1. 2D α-In2Se3-like GaInS2Se with the bottom-to-top atomic sequence S-Ga-Se-In-S, relaxed from a polar start, fourfold metal below and sixfold above: DFT (r2SCAN) (remark: not checked against measurements; another form is lower than the polar one) VBM relative to the vacuum level above -6.807 eV, CBM energy referenced to the top-surface vacuum level -5.981 eV
2. H/Si(100)-(2×1) with H-Si-Si-H dimers, etch step (*Si)2(*SiH)SiH + HCl(g) → (*Si)(*SiH)SiHCl + *SiH (HCl breaking the Si-Si back bond; doped with P; P in place of a subsurface Si, two bonds from the site), 1.18 nm² cell: r²SCAN+rVV10 (remark: not checked against measurements; a state is metallic, and so sensitive to the k-mesh) E_ads of the reactant (negative if bound) -0.20 eV, product energy relative to the separated reactants at the best site found -0.21 eV
3. anatase TiO2 (I41/amd) with Ge on 6.25% of the Ti sites (1.8×10²¹ cm⁻³), periodic array of neutral dopants, at the undoped r2SCAN lattice, no spin-orbit coupling: DFT (r2SCAN) (remark: not checked against measurements) no. of free carriers per dopant (host conduction or valence band) 0.00
4. fluorinated rutile SnO2 (110) facet with 9.3 × 10¹⁴ F atoms/cm², reaction Sn(OCH3)* + F* + Si(CH3)3(OCH3)(g) → Sn(OCH3)2* + SiF(CH3)3(g) at a top Sn atom (originally bonded to 5 O and 1 F), 1.29 nm² cell: rev-vdW-DF2//r²SCAN+rVV10 (remark: not checked against measurements; a state may be metastable; its electronic state is in doubt; sensitive to the slab's thickness) energy of reaction for ligand uptake 1.08 eV
5. near-interface Si vacancy in Si4O5N2/Si(001), 0.6 Å into the Si from interface 2, at a site bonded to 2 O + 2 Si: TASK (remark: one site in one model; one charge is only metastable; includes a wider rearrangement of the stack; its rebonding leaves an atom further out short of a bond; the same calculation in HSE06 missed its lab check) (+2/0) charge transition level above the Si VBM -0.78 eV
6. PF3 adsorbed on Si-terminated PtSi(011) (axes b < a < c) precovered with 10.1 Si per nm², 1.58 nm² cell: rev-vdW-DF2 (remark: this method missed its lab check on clean surfaces; it binds differently on the clean surface) change in adsorbate binding energy from the clean surface (positive = weakened, negative = strengthened) 0.15 eV
7. amorphous Ga-Zn mixed oxide with a molar Ga-to-Zn ratio of 1:2, Ga atom (neighbours O at 1.89, 1.91, 1.95, 1.98 and 1.99 Å; nearest metal Zn at 2.76 Å; 4.26 Å from the defect) at an O vacancy holding one H (charge 0; as H on metal; the missing O was bonded to 1 Ga and 3 Zn; nearest metals Ga at 2.0 Å, Zn at 2.0 Å, Zn at 2.3 Å, Zn at 2.4 Å and Ga at 3.6 Å): LAK on r²SCAN geometries (remark: a learned potential made the glass; this form is never the stable one in HSE06) s-orbital spin population in the atom's PAW sphere 0.002 electrons, atomic p spin population (PAW sphere) 0.001 electrons, d component of the site-projected spin magnetisation (PAW sphere) 0.001 electrons
8. ferroelectric SrBi2Ta2O9, Pt interstitial (Pt_i): hybrid DFT (HSE06) (remark: a lower state may be missing; spin-orbit coupling matters here, and is left out; less sure for a partly filled d or f shell; the host's gap is unsure; this method missed its lab check) transition level (4+/2+) above Ev 1.32 eV, transition level (4+/2+) below Ec 2.44 eV
9. HfO2 [Pca21], Re on Hf's site: DD-RSH-CAM d_min(Re–O), q = -5 2.04 Å, displacement of Re from the lattice site in charge state -5 0.99 Å
10. ferroelectric LiNbO3, Ba at the Nb position (BaNb): DFT (r2SCAN) Bader charge on Ba for defect charge state q = +3 1.65 e, Bader charge on Ba for defect charge state q = +1 1.61 e, Bader charge on Ba for defect charge state q = -1 1.57 e, Bader charge on Ba for defect charge state q = -3 1.53 e
11. gas-phase ligand exchange Ni(Me-amd)2 + SiH2Cl2 → Ni(Me-amd)Cl + SiH2ClN(C(CH3)(NCH3))(CH3), Me-amd: N,N'-dimethylacetamidinate: PW6B95-D3(BJ)//ωB97X-D3(BJ) (remark: not checked against measurements) ΔH of reaction at 298 K -15.5 kJ mol⁻¹
12. amorphous 10:1:1 indium-gallium-zinc oxide, O atom (bonded to 2 In and 1 Ga at 1.80 to 2.10 Å), defect-free, quenched sample 6: HSE06 on r²SCAN geometries (remark: such values missed their lab check; a learned potential made the glass) ¹⁷O QCC (C_Q) 5.54 MHz
13. anatase TiO2(101) without adsorbates, etch step NF3(g) → F (on 1 Ti) + F (on 2 Ti) + NF (on 1 O), which frees NOF, with the surface's Ti-O and Ti-O parted (NF3 breaking its N-F bond), 1.16 nm² cell: transition-state theory on rev-vdW-DF2//r²SCAN+rVV10 (remark: not checked against measurements) base-10 logarithm of the forward rate per unoccupied site in s⁻¹, from the gas at 1 Torr, 25 °C -3.1, base-10 logarithm of the forward rate per unoccupied site in s⁻¹, from the gas at 1 Torr, 250 °C -1.0, base-10 logarithm of the forward rate per unoccupied site in s⁻¹, from the gas at 1 Torr, 600 °C 0.2, log10 of the rate constant (s⁻¹) from the adsorbed state at 25 °C 3.9, log10 of the rate constant (s⁻¹) from the adsorbed state at 250 °C 7.5, log10 of the rate constant (s⁻¹) from the adsorbed state at 600 °C 9.5
14. formation of OsO3(CH3O)(OH) from OsO4 and CH3OH via gas-phase addition: ωB97X-D3(BJ) Os partial charge in the first reactant (Hirshfeld scheme) 0.97 e, length of the reacting H–O bond in the second reactant 0.96 Å, second-reactant Mayer bond order for the H–O bond that undergoes reaction 0.98
15. a free-standing (100) film of 6 cation layers cut from polar orthorhombic (Pca21) Hf0.5Zr0.5O2, polar axis c, Hf and Zr in alternate planes, with 2 HCl taken up on each face per 26 Å² cell: one-shot HSE06 on r²SCAN+rVV10 orbitals and geometries (remark: not checked against measurements; the bare film is only metastable) ΔE per adsorbed HCl with respect to the clean film (negative when adsorption is favored) -1.124 eV
16. conversion of molecularly adsorbed O2 to 2 surface-bound O atoms on Si-terminated WSi2(112) (tetragonal phase, preadsorbed O areal density 12.9 nm⁻²), 1.24 nm² cell: rev-vdW-DF2 (remark: the surface itself rearranges; the layer rearranges into a higher form than its reference, and a lower one may exist; may include a further rebuilding of the surface) d(O–O) at the saddle point for the bond being cleaved 1.87 Å, TS imaginary mode frequency with a frozen slab (absolute value) 255 cm-1, transition-state net Bader charge of the adsorbate -2.06 e, ZPE difference between transition state and initial state -0.04 eV
17. amorphous Al2O3 film on amorphous InGaZn4O7, Zn atom (bonded to 3 O at 1.89 to 1.96 Å; 2.5 Å from the defect's centre; 3.1 Å into the amorphous InGaZn4O7 from the interface) at an O vacancy (charge +2; 2.2 Å into the amorphous InGaZn4O7 from the interface) in a stack: PBEsol ΔSCF on HSE06 geometries (remark: atoms' shifts narrowly missed their lab check; one small model of the interface) EB − ⟨EB⟩ for Zn 2p (average taken inside the amorphous InGaZn4O7 without the defect) 1.60 eV, initial-state contribution to the Zn 2p core-level shift relative to the mean line position inside defect-free amorphous InGaZn4O7 1.67 eV, screening contribution to the Zn 2p binding-energy shift with respect to the average inside the a-InGaZn4O7 without the defect -0.07 eV
18. InGaZnO4 in the amorphous phase, O atom (bonded to 2 In and 1 Ga; 3.84 Å from the defect) at interstitial H (charge +1; as a hydroxyl; nearest metals Ga at 2.6 Å, In at 2.7 Å, In at 2.7 Å, Ga at 3.0 Å and Zn at 3.4 Å): LAK on r²SCAN geometries (remark: such values missed their lab check; a learned potential made the glass; includes a lasting rearrangement of the glass) ¹⁷O QCC (C_Q) 4.71 MHz
19. hydrolysis of the Sc–N bond in the ScN cluster model Sc(OH)F(H2O)-NHSc(OH)2(H2O) by H2O in aqueous solution, 3 further explicit waters, in pure water, hydrolysis: ωB97M-V/SMD//B3LYP-D4 (remark: this method missed its lab check; the metal has fewer neighbors than in many solids, so may react far more easily than its film; the metal may hold too few waters; ωB97M-V's barriers on metals are below measured ones; forms with a further bridge, which can be much lower, were left out) gas-phase electronic contribution to ΔG‡ at 25 °C 27.3 kJ mol⁻¹, implicit-solvent correction to the activation free energy at 25 °C 15.7 kJ mol⁻¹, zero-point energy contribution to the Gibbs free energy of activation at 25 °C 5.1 kJ mol⁻¹, thermal enthalpy component of the free energy barrier at 25 °C -11.4 kJ mol⁻¹, −TΔS contribution to ΔG‡ at 25 °C 24.8 kJ mol⁻¹
20. bare GaAs(110), etch step *AsH2 + *AsH → *As + AsH3(g) (AsH3 forming from AsH2 and a neighbouring AsH; once the site has reacted with 3 HBr), 1.35 nm² cell: r²SCAN+rVV10 (remark: its k-points omit Γ, so the gap may be too wide; the initial surface may have a lower form) E_HOMO − E_vac of the slab before reaction -6.05 eV, lowest unoccupied level of the slab relative to the vacuum level before reaction -4.30 eV
21. heavily beryllium-doped 3C-SiC (F-43m) with 1.56% silicon-site substitution (7.6×10²⁰ cm⁻³), periodic array of neutral dopants, at the undoped r2SCAN lattice, site symmetry 3m, no spin-orbit coupling: DFT (r2SCAN) (remark: the same calculation in HSE06 missed its lab check; another form is close in energy, and other methods may prefer it) hole optical mass from rigid-band filling of the pure host to the same carrier concentration 0.688 m_0, unscreened free-carrier plasma energy from rigid emptying of the undoped host's valence bands to the same hole concentration 1.23 eV
22. amorphous In-Zn mixed oxide with a molar In-to-Zn ratio of 5:1, In atom (bonded to 6 O; 3.06 Å from the defect) at interstitial H (charge +1; as a hydroxyl; nearest metals Zn at 2.5 Å, In at 2.6 Å, In at 2.7 Å, In at 2.9 Å and In at 3.1 Å): LAK on r²SCAN geometries (remark: such values missed their lab check, which had only other elements; a learned potential made the glass) QCC C_Q for In-115 -141 MHz
23. Se vacancy with added 2 H near the interface of amorphous Al2O3 on monolayer WSe2, 1.6 Å into the monolayer WSe2 from interface 1: HISS (remark: one site in one model; includes a wider rearrangement of the stack; not checked against measurements) ΔE_pass vs. H2 molecules, Fermi level at the monolayer WSe2 midgap (exothermic < 0) -1.09 eV
24. the reaction Al(CH3)Br* → Al(CH3)* + Br* on Al-terminated D023-ZrAl3(110): RPBE//rev-vdW-DF2 barrier height from the adsorbed reactant to the transition state 0.06 eV
25. reaction Hf(NH2)CpCl3* → HfCpCl3* + NH2* on Hf/N-terminated HfN(100): optB88-vdW//rev-vdW-DF2 (remark: the same calculation in rev-vdW-DF2 missed its lab check) barrier height from the adsorbed reactant to the transition state 1.00 eV
26. Ni2Si [Pnma], Be diffusing by the vacancy mechanism, on Ni's site, paired with a vacancy of Ni, axes b < a < c: optB86b-vdW on r²SCAN geometries (remark: the same calculation in r2SCAN missed its lab check) Q at fixed vacancy concentration 1.00 eV
27. transition state for S penetration into the Si-terminated CoSi2(111) surface, 2.0 S atoms/nm², between its most stable site up to 2.58 Å deep and that 2.58 to 5.16 Å deep: rev-vdW-DF2 (remark: the saddle leads to a state with a displaced host atom) perpendicular height of sulfur measured from the outermost atoms of the clean surface -4.66 Å, closest sulfur–cobalt contact distance 2.03 Å, Bader charge on S -1.29 e
28. polar Pca2₁ phase of HfO2 with 6.25 cat.% Mg and compensating vacancies on 3.12% of O sites, (111) film at 0% biaxial strain, one quasi-random Hf30Mg2O62 cell, uniform polarization reversal with oxygen crossing the cation planes, through Pbcm: DFT-LDA (remark: not checked against measurements) ΔEsw (switching barrier) 169.7 meV per formula unit, reaction energy of polarization switching, E_final − E_initial, without dopant rearrangement 19.0 meV per formula unit, spontaneous polarization Ps (half the switched charge along c) 69.1 μC cm⁻²
29. Rh [Fm-3m], (111) cleavage through a layer of interstitial O, 4.0 O per nm² or 1 per 4 primitive cells of the plane, neutral cell, cut between atomic planes 2.19 Å apart: DFT (r2SCAN) (remark: r2SCAN probably overstates the clean faces' magnetism) rigid decohesion energy at an opening of 0.25 Å 0.384 J/m2, rigid decohesion energy at an opening of 0.38 Å 0.719 J/m2, rigid decohesion energy at an opening of 0.45 Å 0.903 J/m2, rigid decohesion energy at an opening of 0.65 Å 1.397 J/m2, rigid decohesion energy at an opening of 0.9 Å 1.898 J/m2, rigid decohesion energy at an opening of 1.4 Å 2.501 J/m2
30. hexagonal GaN, Al-Mg pair (AlGa–MgGa), charge 0, spin 1/2, about C1 symmetry, nucleus: Al with 4 N at 1.85 to 1.91 Å, part of the defect, 3.8 Å from the atom with the most spin: DD-PBE0 on HSE06 geometries (remark: may not be the lowest state of this charge; not fully relaxed; the cell is far too small for this state) ²⁷Al nuclear quadrupole coupling constant (NQCC) -3.77 MHz, site spin magnetisation (Voronoi-cell integration) 0.000 electrons
31. gas-phase dissociation AcOtBu → tBu + OAc, parent molecule: tert-butyl acetate: CCSD(T)//ωB97X-D3(BJ) (remark: not checked against measurements) BDE at 0 K 3.84 eV
32. bare (0001)-oriented β-Si3N4 surface, surface Si atom (bonded to 3 N, and to Mo of the adsorbate; 0.1 Å below the adsorbate-free surface's top heavy atom) beside intact adsorbed Mo(CO)6, coverage 0.67 per nm²: PBEsol ΔSCF on r²SCAN+rVV10 geometries (remark: its lab check passed, but had no case like this; the surface is metastable, as it has a lower form; at best metastable, as a reacted form is lower) BE(Si 2p3/2) relative to E_vac of the surface prior to adsorption (single-line experimental calibration) 107.09 eV, binding energy offset of the silicon 2p3/2 photoemission peak from the substrate's own peak 0.36 eV